1. 45.1HfO2–18.3Ta2O5–32.9SiO2–3.7Nb2O5 glass (mol%): r²SCAN+rVV10 (remark: a learned potential made the glass) density ρ 6.571 g cm⁻³, elastic modulus 95.317 GPa, cation coordination number (mean) 5.289, mean bond distance 1.943 angstrom, E_form -3.213 eV per atom
2. amorphous Ge26Si6S37.4Se30.6: a learned potential density ρ 2.957 g cm⁻³, number density of atoms 31.394 atoms/nm³, ⟨CN⟩ 2.649
3. 94.7SiO2–5.3Li2O glass (mol%): r²SCAN+rVV10 (remark: a learned potential made the glass) density ρ 2.285 g cm⁻³, elastic modulus 66.378 GPa, cation coordination number (mean) 3.962, mean bond distance 1.652 angstrom, E_form -2.949 eV per atom
4. Si0.51B0.34Y0.15O0.685N0.713 glass: r²SCAN+rVV10 (remark: a learned potential made the glass) density ρ 3.075 g cm⁻³, elastic modulus 128.898 GPa, cation coordination number (mean) 4.024, mean bond distance 1.792 angstrom, E_form -1.991 eV per atom
5. amorphous Al56B44 oxynitride with 31% N: r²SCAN+rVV10 (remark: a learned potential made the glass) density ρ 2.723 g cm⁻³, elastic modulus 142.933 GPa, cation coordination number (mean) 3.812, mean bond distance 1.688 angstrom, E_form -2.312 eV per atom
6. Hf0.74Zr0.18La0.08O1.042N0.612 glass: r²SCAN+rVV10 (remark: a learned potential made the glass) density ρ 8.752 g cm⁻³, elastic modulus 143.240 GPa, cation coordination number (mean) 6.027, mean bond distance 2.166 angstrom, E_form -2.929 eV per atom
7. Sb25Ge13Se37Te25 glass: r²SCAN+rVV10 (remark: a learned potential made the glass) density ρ 5.16 g cm⁻³
8. 72SnO2–28HfO2 glass (mol%): r²SCAN+rVV10 (remark: a learned potential made the glass) density ρ 7.284 g cm⁻³, elastic modulus 122.627 GPa, cation coordination number (mean) 6.020, mean bond distance 2.079 angstrom, E_form -2.271 eV per atom
9. 56HfO2–25.3ZrO2–9.9Nb2O5–8.8SiO2 glass (mol%): r²SCAN+rVV10 (remark: a learned potential made the glass) density ρ 7.002 g cm⁻³, elastic modulus 123.072 GPa, cation coordination number (mean) 6.214, mean bond distance 2.070 angstrom, E_form -3.460 eV per atom
10. Ge37As23Se40 glass: r²SCAN+rVV10 (remark: a learned potential made the glass) density ρ 4.711 g cm⁻³, elastic modulus 30.681 GPa, CN_avg 2.970, mean bond distance 2.449 angstrom, E_form -0.072 eV per atom
11. Ge28Sb5Se43Te24 glass: r²SCAN+rVV10 (remark: a learned potential made the glass) density ρ 4.796 g cm⁻³, elastic modulus 18.750 GPa, CN_avg 2.603, mean bond distance 2.502 angstrom, E_form -0.110 eV per atom
12. amorphous Ge21Sb12Te67: r²SCAN+rVV10 (remark: a learned potential made the glass) density ρ 5.567 g cm⁻³, elastic modulus 21.864 GPa, CN_avg 2.683, mean bond distance 2.759 angstrom, E_form 0.046 eV per atom
13. amorphous Sn53In35Zn12 oxide: r²SCAN+rVV10 (remark: a learned potential made the glass) density ρ 6.67 g cm⁻³
14. Ga15Se85 glass: a learned potential density ρ 4.245 g cm⁻³, number density of atoms 32.950 atoms/nm³, ⟨CN⟩ 2.381
15. 23.5In2O3–44.4SnO2–32.1ZnO glass (mol%): r²SCAN+rVV10 (remark: a learned potential made the glass) density ρ 6.508 g cm⁻³, elastic modulus 111.138 GPa, cation coordination number (mean) 5.409, mean bond distance 2.090 angstrom, E_form -1.729 eV per atom
16. 51.5Al2O3–48.5BaO glass (mol%): r²SCAN+rVV10 (remark: a learned potential made the glass) density ρ 3.947 g cm⁻³, elastic modulus 70.744 GPa, cation coordination number (mean) 5.088, mean bond distance 2.239 angstrom, E_form -3.243 eV per atom